Computed values

Q: What does r²SCAN+rVV10 give for BiCa2NbO6 (Amm2) (lattice fixed to that of Sr2BiNbO6) (remark: doubtful)?
A: The me* is 1.35 mₑ.

Task: estimate the r²SCAN+rVV10 result for Au2CsRb (Fm-3m).
Answer: K0 17 GPa

Q: What does DFT-PBEsol give for InN4Sc3 (C2/m) (under biaxial strain of -1.5% in the (001) plane, other dimensions fixed)?
A: The mean nearest-neighbour (NN) spacing is 2.208 Å, the shortest bond length from Sc to its first coordination sphere is 2.175 Å and the distance from scandium to the furthest atom in its first coordination sphere is 2.269 Å.

Task: estimate the PET-OMAD-S (machine-learned potential) result for L12 LaTl3 (Pm-3m).
Answer: volume per atom 28 Å3/atom

Q: What does MACE-MPA-0 (machine-learned potential) give for KLaO6Ti2 (Amm2)?
A: The volume per atom is 12 Å3/atom.

Task: estimate the rev-vdW-DF2 result for Ge2S5Sc2 (P-3m1).
Answer: volume per atom 21 Å3/atom

Q: What does DFT-r2SCAN give for AlGa2In3N6 (P3m1) (remark: without LO-TO splitting)?
A: The highest phonon wavenumber at q = 0 (without LO–TO splitting) is 767 cm-1.

Q: What does r²SCAN+rVV10 give for AlLaNbO6Pb (F-43m) ((001) biaxial strain, ε = -3%)?
A: The DOS within ~0.2 eV of EF is 0.467 states/eV per atom.

Task: estimate the SevenNet-l3i5 (machine-learned potential) result for AlGa3O6 (Cm).
Answer: volume per atom 11 Å3/atom

Task: estimate the r²SCAN+D3(BJ) result for AsBi2ClSc2 (P3m1).
Answer: density ρ 6.537 g/cm³, mean nearest-neighbour (NN) spacing 2.871 Å, a-axis lattice constant 3.744 Å, lattice parameter c 25.87 Å and average distance from the Sc site to the atoms in its nearest-neighbour shell 3.082 Å

Task: estimate the PET-OMAD-S (machine-learned potential) result for Zr5HfCN5 (P3m1).
Answer: formation energy per atom -1.8 eV/atom

Q: What does rev-vdW-DF2 give for CSiSnTa (Pmm2)?
A: The calculated electronic band gap is 0.0 eV.

Q: What does SCAN give for BaO9Ru3Sr2 (P4/mmm) (remark: doubtful: it includes the strain energy of another functional's geometry)?
A: The formation energy per atom is -2.1 eV/atom.

Task: estimate the DFT-r2SCAN result for CoCsF4Li (P4/mmm) (remark: not the ground state; doubtful: it includes the strain energy of another functional's geometry).
Answer: formation energy per atom -2.5 eV/atom

Task: estimate the GFN1-xTB (tight binding) result for MoSSe (P-6m2) ((0001) biaxial strain, ε = -0.75%) (remark: doubtful: it relaxed to a cell whose proportions differ from the given one's by over 8%).
Answer: hole effective mass (harmonic mean over directions) 1.190 mₑ, E_strained − E_unstrained 1.148 meV per atom and mean in-plane stress (negative in compression) -1.301 GPa

Q: What does PBE+D3(BJ) give for GaIn3Se2Te2 (P3m1) (under biaxial strain of +1.6% in the (0001) plane, other dimensions fixed)?
A: The E_strained − E_unstrained is 3.361 meV per atom and the mean in-plane stress (negative in compression) is 1.140 GPa.